Simulation summary

Task: estimate the r²SCAN+rVV10 result for the (20-1) surface of Cr2TiTe6 (C2/m) (ending in 2 Te over Te).
Answer: sphere-integrated magnetisation of the outermost chromium atoms 2.98 μB

Q: What does r2SCAN meta-GGA give for a (10-10) slab of Y2AgCuO4 (P-6m2) (AgO2 termination above 2 Y, from the bulk band edges)?
A: The E_vac − E_CBM is 2.55 eV.

Task: estimate the r2SCAN meta-GGA result for the (101) surface of Sr2CuInO3S (P4/nmm) (ending in O over In).
Answer: surface energy σ 0.72 J m-2

Task: estimate the r2SCAN meta-GGA result for a (10-10) slab of Y3Ni2In3 (P-62m) (a half-occupied layer of YIn termination above In).
Answer: work function Φ 3.82 eV

Q: What does HSE06 hybrid DFT give for interstitial Li in Li3NbO4 (I-43m) (remark: further charges may be stable)?
A: The emission FWHM at room temperature for hole capture in charge state 0 is 0.73 eV.

Task: estimate the r2SCAN meta-GGA result for a (10-10) slab of CaGa2As2 (P6_3/mmc) (Ga (out of GaAs) termination above As (out of GaAs) and Ca, from the bulk band edges).
Answer: E_vac − E_CBM 2.66 eV

Task: estimate the CCSD(T) embedded in RPA+ result for diffusion of interstitial B in α-quartz SiO2 (1- charge state) (remark: The r2SCAN search in the smaller supercell gave a path whose top lies 0.4 eV above this path's highest saddle in that same cell; this method missed its lab check).
Answer: migration energy for three-dimensional diffusion 2.49 eV

Task: estimate the r2SCAN meta-GGA result for a (001) slab of Pt4Si (P4/nmm) (a half-occupied layer of Si termination above 2 Pt).
Answer: average surface energy of the two slab faces 1.84 J m-2 and azimuthally averaged mean surface stress (tensile > 0) 2.7 N/m

Q: What does r²SCAN+rVV10 with HSE06 band edges give for N_Se in gamma-Sr2GeSe4 (site 4b at 0.25 0.08 0.81, in the growth that favours it most)?
A: The ΔHf (EF = E_VBM + Eg/2) is 2.82 eV.

Q: What does HSE06 hybrid DFT give for a (310) slab of TiTaO4 (I4_1md) (2 O termination above 2 O, TiTa and 2 O, from the bulk band edges)?
A: The IP is 5.62 eV.

Q: What does r2SCAN meta-GGA give for diffusion of interstitial Ru in α-quartz GeO2 (2+ charge state, unpaired electrons: 2) (remark: If the spin changes on the way, to 4 unpaired electrons, the barrier in r2SCAN could be as low as 0.44 eV; If the spin changes on the way, to 4 unpaired electrons, the barrier in HSE06 could be as low as 0.42 eV)?
A: The migration barrier along [0 0 1] is 0.62 eV and the migration barrier ΔEm in all three dimensions (upper limit) is 1.49 eV.

Q: What does HSE06 hybrid DFT give for a (0001) slab of LiSrP (P6_3/mmc) (a half-occupied layer of Sr termination above LiP, from the bulk band edges) (remark: The ionisation energy lies outside the usual range, so it may be wrong)?
A: The E_vac − E_CBM is -0.33 eV.

Q: What does r2SCAN meta-GGA give for the Cu_Zn–Al_Zn complex in wurtzite ZnO (P6_3mc)?
A: The donor level (0/+) above Ev is 1.20 eV.

Q: What does r²SCAN+U give for Cr and Ni on each other's sites in NiCr2O4 (Ima2) (charge: 0)?
A: The ΔE for site exchange of a nearby atom pair is 1.42 eV.

Q: What does r²SCAN with HSE06 band edges give for As_Si in K2NiF4-type Ca2SiO4?
A: The emission FWHM at room temperature for hole capture in charge state -1 is 0.81 eV.

Task: estimate the r²SCAN+U result for a (11-22) slab of LaCoSeO6 (P312) (O termination above 2 O).
Answer: change in distance of the outermost O atoms from the slab midplane on relaxation -0.17 angstrom

Task: estimate the r²SCAN+rVV10 result for the (001) surface of Ba2GaSnAs (P21/m) (ending in Ba over Sn).
Answer: change in distance of the outermost Ba atoms from the slab midplane on relaxation -0.18 angstrom

Q: What does r²SCAN with HSE06 band edges give for Co on Zn's site in Ag2CdZn3Ga2S8 (P1) (site 1a at 0.99 0.5 0.76, in the growth that favours it most)?
A: The defect formation energy at the valence band maximum (q = +1) is -0.31 eV, the defect formation energy at the valence band maximum (q = 0) is -0.01 eV and the defect formation energy at the valence band maximum (q = -1) is 2.46 eV.

Task: estimate the DD-RSH-CAM result for silicon incorporated on the dysprosium sublattice in cubic dysprosium oxide (site 24d at 0.28 0 0.25) (remark: 4f levels left out).
Answer: triple acceptor level (3-/2-) above Ev 6.71 eV and triple acceptor level (3-/2-) below Ec 0.20 eV

Q: What does r2SCAN meta-GGA give for a (100) slab of LaRuSi2 (P2_1/m) (La termination above Si)?
A: The isotropic surface stress f (tensile positive) is 1.3 N/m.

Task: estimate the r2SCAN meta-GGA result for the (100) surface of YNi4Al8 (I4/mmm) (ending in YAl4 over Al).
Answer: work function Φ 4.12 eV

Task: estimate the r²SCAN+rVV10 result for GeSb3 (R-3m).
Answer: computed energy band gap 0.00 eV

Q: What does HSE06 hybrid DFT give for a (001) slab of Sr2Ag(AsO4)2 (C2/m) (O termination above O and Sr, from the bulk band edges)?
A: The E_vac − E_CBM is 4.89 eV.

Task: estimate the r2SCAN meta-GGA result for Sr2CuF6 (Cmce).
Answer: hull distance 2 meV/atom, crystal binding energy relative to isolated atoms 4.87 eV per atom and ρ_calc 4.37 g/cm3
Experiment gives Sr2CuF6 (P-4b2) a density of 4.29 g/cm³ (powder, direct density measurement).